| Crystal | Space group | System | Method | Remark | Result |
|---|---|---|---|---|---|
| Mn4NiPd5Cu2 | I4/mmm | - | N12 | - | DOS within ~0.4 eV of EF 0.482 states/eV per atom; spin polarisation near the Fermi level -29.31 %; maximum local spin moment 3.725 Bohr magnetons |
| Ti4TaC4 | I4/m, tetragonal | C_{i}^× defect, 36 atoms per supercell | HSE06 hybrid DFT | - | DOS within ~0.4 eV of EF 0.225 states/eV per atom |
| Y3ScIn4 | P4/mmm, tetragonal | - | rMS-RPBEl | - | DOS within ~0.4 eV of EF 0.641 states/eV per atom |
| Hf4Zr3N7 | C2/m, monoclinic | v_{N}^× defect (site 4 of 4), 42 atoms per supercell | r2SCAN meta-GGA | - | DOS within ~0.4 eV of EF 0.331 states/eV per atom |
| TaPt3S4Se4 | P3m1, trigonal | - | HSE12s | - | DOS within ~0.4 eV of EF 0.151 states/eV per atom |
| Co3Ni2Cu5 | P3m1, trigonal | Pd_{Cu} defect (site 2 of 5), dopant: Pd, 20% | HSE06 hybrid DFT | doubtful: the cell isn't fully relaxed | DOS within ~0.4 eV of EF 0.352 states/eV per atom; spin polarisation near the Fermi level -28.84 %; total spin moment per cell 7.742 Bohr magnetons; maximum local spin moment 2.190 Bohr magnetons |
| Si5CGe4 | P1, triclinic | As_{Ge} defect (site 4 of 4), 1 out of 12 | HSE06 hybrid DFT | - | DOS within ~0.4 eV of EF 0.075 states/eV per atom |
| Ba2CuWO6 | I4/mmm, tetragonal | - | DFT (PBEsol) | doubtful: the moment doesn't fit the electron count, so bands are partly filled on this k-mesh | DOS within ~0.4 eV of EF 0.153 states/eV per atom; spin polarisation near the Fermi level -20.33 %; maximum local spin moment 0.570 Bohr magnetons |
| orthorhombic PdSi | - | Zn_{Pd} defect, 1 out of 16 | r2SCAN meta-GGA | - | DOS within ~0.4 eV of EF 0.286 states/eV per atom |
| Nb5Pt4Cu | P4/mmm, tetragonal | v_{Pt}^× defect (site 1 of 2), 40 atoms per supercell | r2SCAN+SOC | - | DOS within ~0.4 eV of EF 0.732 states/eV per atom |
| Ta5Cu4Ge4 | I4/m | - | r2SCAN meta-GGA | - | DOS within ~0.4 eV of EF 0.273 states/eV per atom |
| Ba2Pd3Ga4Sn | C222, orthorhombic | - | DFT (PBEsol) | - | DOS within ~0.4 eV of EF 0.540 states/eV per atom |